Simulation summary

[r²SCAN] Pt4KP2 (Cmmm): heat of formation = -0.6 eV atom⁻¹
[GGA-PBEsol] CuKP (P-6m2): line resistivity at 8 nm linewidth and 300 K (square cross-section) = 28.8 micro-ohm cm
[r²SCAN] Y3InBr3 (Pm-3m): electrical resistivity of a square nanowire 8 nm wide at 300 K (r2SCAN) = 92.8 micro-ohm cm
[anisotropic Eliashberg theory in PBEsol] Ac2Cu (I4/mmm): superconducting transition temperature from anisotropic Eliashberg theory = 4.7 K
[PET-MAD, anharmonic (SCPH), on a structure that the potential relaxed and DFT didn't] 3R-silver indium oxide, temperature: 300: lowest static mode wavenumber in the superlattice at 300 K from SCPH using a machine-learned force field = 21 1/cm, lowest cell-doubling ω_static (SCPH, 300 K, MLIP) = 21 1/cm, lowest static optical phonon frequency at Γ, if that mode is polar (SCPH, ML potential, 300 K) = 72 1/cm, lattice anharmonicity σ from SCPH calculations at 300 K with a machine-learned force field = 0.24, vibrational free energy at 300 K from SCPH with a machine-learned potential = 9.7 meV per atom, temperature above which the structure is dynamically stable by SCPH with a machine-learning interatomic potential = 0.0 K
[r2SCAN+rVV10] ZrHg4Cl5 (Amm2): atomic volume = 30 Å³ per atom
[r2SCAN, for one domain at 0 K] Mg2CaTeO6 (R3): unsigned longitudinal piezoelectric modulus d in the c direction = 8.0 pC/N
[r²SCAN] TiInO3 (P-31m): effective mass of electrons = 1.33 m_e
[r2SCAN+rVV10] ZnICl (P31): atomic volume = 31 Å³ per atom
[HSE06] CuGaSi2As4 (I-4): heat of formation = -0.2 eV atom⁻¹
[r²SCAN] Pd3Sr (Pm-3m): width of the spectral range with hyperbolic behavior = 0.00 eV, chroma C* = 18, lightness in CIE L*a*b* colour space = 77, a* (+ red, − green) = 0.00, CIELAB b* = 18, minimum plasma energy over polarizations = 3.99 eV
[r2SCAN+rVV10] Ba2Pt2I (P63/mmc): spin polarization of the current (negative for minority spin) = 14 %, root-mean-square Fermi speed ⟨v_F²⟩^(1/2) = 3.14 10⁵ m/s, lowest Drude plasma frequency in any crystal direction = 0.89 eV, product of bulk resistivity and electron mean free path = 34.2 10⁻¹⁶ Ω m², resistivity × electron MFP, best axis = 23.7 10⁻¹⁶ Ω m², (ρλ)_max (worst axis) = 314.8 10⁻¹⁶ Ω m²